Computed values

r²SCAN gives FrAgGeO3 [C2/m] a field gradient Vzz (Fr) of -12.2 ×10²¹ V/m², a field gradient's asymmetry (Fr) of 0.57, a field gradient Vzz (Ag) of -22.2 ×10²¹ V/m², a field gradient's asymmetry (Ag) of 0.12, a field gradient Vzz (Ge) of 12.1 ×10²¹ V/m² and a field gradient's asymmetry (Ge) of 0.58.

r²SCAN gives CoAgAl₂ [P4/mmm, #123] a field gradient Vzz (Al) of 1.07 ×10²¹ V/m², a field gradient's asymmetry (Al) of 0.00, a quadrupole coupling size (Al) of 3.79 MHz and a highest NQR line (Al) of 1.14 MHz.

r²SCAN predicts that CaC₂ [R3̄m, #166] has a field gradient Vzz (Ca) of 2.43 ×10²¹ V/m², a field gradient's asymmetry (Ca) of 0.00, a quadrupole coupling size (Ca) of 2.40 MHz, a highest NQR line (Ca) of 0.513 MHz, a field gradient Vzz (C) of -6.69 ×10²¹ V/m² and a field gradient's asymmetry (C) of 0.00.

r2SCAN+U gives GaSnMoO₆ [P4₂nm, #102] a field gradient Vzz (Mo) of 9.24 ×10²¹ V/m², a field gradient's asymmetry (Mo) of 0.82, a quadrupole coupling size (Mo) of 4.92 MHz and a highest NQR line (Mo) of 1.34 MHz.

r²SCAN gives Fe₂RhIr₉ [P4/mmm, #123] a field gradient Vzz (Fe) of 0.29 ×10²¹ V/m² and a field gradient's asymmetry (Fe) of 0.86.

r²SCAN gives La₂Pd₃AgZn₄ [P4̄m2, #115] a field gradient Vzz (La) of 2.67 ×10²¹ V/m², a field gradient's asymmetry (La) of 0.39, a quadrupole coupling size (La) of 13.3 MHz, a highest NQR line (La) of 2.80 MHz, a field gradient Vzz (Ag) of 3.35 ×10²¹ V/m² and a field gradient's asymmetry (Ag) of 0.00.

r2SCAN+rVV10 predicts that Tl₂MnSiS₄ [C2/c, #15] has a field gradient Vzz (Tl) of -7.81 ×10²¹ V/m², a field gradient's asymmetry (Tl) of 0.78, a field gradient Vzz (Mn) of -3.49 ×10²¹ V/m², a field gradient's asymmetry (Mn) of 0.09, a quadrupole coupling size (Mn) of 27.8 MHz and a highest NQR line (Mn) of 8.33 MHz.

r²SCAN predicts that PbZrO₃ [Imma, #74] has a field gradient Vzz (Pb) of -7.49 ×10²¹ V/m², a field gradient's asymmetry (Pb) of 0.44, a field gradient Vzz (Zr) of -3.04 ×10²¹ V/m², a field gradient's asymmetry (Zr) of 0.81, a quadrupole coupling size (Zr) of 12.9 MHz and a highest NQR line (Zr) of 3.53 MHz.

r²SCAN gives MgRh₂ZnGa₂ [P3̄m1, #164] a field gradient Vzz (Zn) of 3.87 ×10²¹ V/m², a field gradient's asymmetry (Zn) of 0.00, a quadrupole coupling size (Zn) of 11.4 MHz, a highest NQR line (Zn) of 3.42 MHz, a field gradient Vzz (Ga) of 2.08 ×10²¹ V/m² and a field gradient's asymmetry (Ga) of 0.00.

r2SCAN+rVV10 gives NaAgSnSe₃ [P2₁/m, #11] a field gradient Vzz (Na) of 0.61 ×10²¹ V/m², a field gradient's asymmetry (Na) of 0.37, a quadrupole coupling size (Na) of 1.55 MHz, a highest NQR line (Na) of 0.790 MHz, a field gradient Vzz (Ag) of -4.66 ×10²¹ V/m² and a field gradient's asymmetry (Ag) of 0.03.

r²SCAN predicts that Zr₃Co₈Cu [R3m, #160] has a field gradient Vzz (Cu) of 0.38 ×10²¹ V/m², a field gradient's asymmetry (Cu) of 0.00, a quadrupole coupling size (Cu) of 2.03 MHz and a highest NQR line (Cu) of 1.01 MHz.

r²SCAN predicts that La₂WCrC₃ [Cm, #8] has a field gradient Vzz (W) of -46.6 ×10²¹ V/m², a field gradient's asymmetry (W) of 0.19, a field gradient Vzz (Cr) of -7.26 ×10²¹ V/m², a field gradient's asymmetry (Cr) of 0.36, a quadrupole coupling size (Cr) of 26.3 MHz and a highest NQR line (Cr) of 13.5 MHz.

r²SCAN gives NaGaW₂O₈ [P2/c, #13] a field gradient Vzz (Na) of -0.76 ×10²¹ V/m², a field gradient's asymmetry (Na) of 0.01, a quadrupole coupling size (Na) of 1.92 MHz, a highest NQR line (Na) of 0.961 MHz, a field gradient Vzz (Ga) of -2.43 ×10²¹ V/m² and a field gradient's asymmetry (Ga) of 0.68.

r²SCAN gives Ti4ZnSiN2 [P-6m2] a field gradient Vzz (N) of 0.10 ×10²¹ V/m², a field gradient's asymmetry (N) of 0.00, a quadrupole coupling size (N) of 0.047 MHz and a highest NQR line (N) of 0.035 MHz.

r²SCAN predicts that ZnV₄S₈ [F4̄3m, #216] has a field gradient Vzz (Zn) of 0.00 ×10²¹ V/m², a field gradient Vzz (V) of -0.45 ×10²¹ V/m², a field gradient's asymmetry (V) of 0.00, a quadrupole coupling size (V) of 0.563 MHz and a highest NQR line (V) of 0.121 MHz.

r²SCAN gives NaTlSO₄ [P31c, #159] a field gradient Vzz (Na) of 0.25 ×10²¹ V/m², a field gradient's asymmetry (Na) of 0.00, a quadrupole coupling size (Na) of 0.617 MHz, a highest NQR line (Na) of 0.309 MHz, a field gradient Vzz (Tl) of -8.96 ×10²¹ V/m² and a field gradient's asymmetry (Tl) of 0.00.

r²SCAN gives HfTi2 [Cmcm] a field gradient Vzz (Hf) of 11.4 ×10²¹ V/m², a field gradient's asymmetry (Hf) of 0.30, a quadrupole coupling size (Hf) of 932 MHz and a highest NQR line (Hf) of 198 MHz.

r²SCAN gives La₆Si₂ON [Fm3̄m, #225] a field gradient Vzz (N) of 0.00 ×10²¹ V/m².

r²SCAN predicts that Ca2GaSnN [P21/m] has a field gradient Vzz (N) of 1.63 ×10²¹ V/m², a field gradient's asymmetry (N) of 0.69, a quadrupole coupling size (N) of 0.808 MHz and a highest NQR line (N) of 0.745 MHz.

r²SCAN gives LaRu₄Ge₆ [I4̄2m, #121] a field gradient Vzz (La) of 14.1 ×10²¹ V/m², a field gradient's asymmetry (La) of 0.00, a quadrupole coupling size (La) of 70.2 MHz, a highest NQR line (La) of 15.0 MHz, a field gradient Vzz (Ru) of 5.16 ×10²¹ V/m² and a field gradient's asymmetry (Ru) of 0.87.

r²SCAN predicts that Sc₃Pd [Cmcm, #63] has a field gradient Vzz (Pd) of 11.4 ×10²¹ V/m², a field gradient's asymmetry (Pd) of 0.58, a quadrupole coupling size (Pd) of 182 MHz and a highest NQR line (Pd) of 51.6 MHz.

r²SCAN gives La₂AgAl₃ [Cm, #8] a field gradient Vzz (Ag) of 4.95 ×10²¹ V/m² and a field gradient's asymmetry (Ag) of 0.74.

r²SCAN gives K₄P₂Se₆·4H₂O [Cmce, #64] a field gradient Vzz (P) of 0.30 ×10²¹ V/m², a field gradient's asymmetry (P) of 0.27, a field gradient Vzz (O) of -14.1 ×10²¹ V/m², a field gradient's asymmetry (O) of 0.81, a quadrupole coupling size (O) of 8.75 MHz and a highest NQR line (O) of 2.39 MHz.

r²SCAN gives HfTi₅N₅ [C2/m, #12] a field gradient Vzz (Hf) of -4.09 ×10²¹ V/m², a field gradient's asymmetry (Hf) of 0.55, a quadrupole coupling size (Hf) of 334 MHz and a highest NQR line (Hf) of 69.2 MHz.